First-principles data

Cu<sub>2</sub>SnSiS<sub>4</sub> [I-42m] by SevenNet-l3i5 (machine-learned potential) -> ΔE<sub>f</sub> -0.41 eV per atom
Ca<sub>3</sub>SeC<sub>3</sub> [P-6m2] by SevenNet-l3i5 (machine-learned potential) -> lowest optical-branch frequency at the BZ center (negative for an imaginary mode) 77.73 1/cm
Co<sub>5</sub>Al<sub>4</sub>Ge [P4/mmm], +0.5% [001] uniaxial strain by r2SCAN -> electronic DOS in a window of about ±0.2 eV centered on the Fermi energy 0.333 states/eV per atom, DOS spin polarization near E<sub>F</sub> 31.77 %, maximum atom-resolved spin moment 0.759 μB, strain energy E<sub>s</sub> 0.217 meV atom⁻¹, uniaxial stress (+ tensile, − compressive) 1.143 GPa
Ga<sub>3</sub>Al<sub>4</sub>Sb<sub>7</sub> [I-4m2] by HSE06 -> calculated electronic band gap 1.37 eV
Al2BP3 [P3m1], at 3 GPa by r2SCAN (remark: without LO-TO splitting) -> highest optical phonon frequency at Γ 726 1/cm
Cu2TeBr6 [R-3], -2.4% uniaxial strain along [1-100] by rVV10 -> calculated electronic band gap 1.01 eV
YNbO<sub>4</sub> [P2/c], under uniaxial strain of +2.4% in the [100] direction, other dimensions fixed by HISS (remark: without LO-TO splitting) -> highest optical phonon frequency at Γ 830 1/cm; vs experiment: unstrained YNbO4 (M fergusonite (monoclinic), C2/c): highest zone-centre phonon = 832 cm⁻¹ (Raman-active modes only, Raman spectroscopy)
Co<sub>2</sub>C [Pnnm] by PBEsol -> calculated electronic band gap 0.00 eV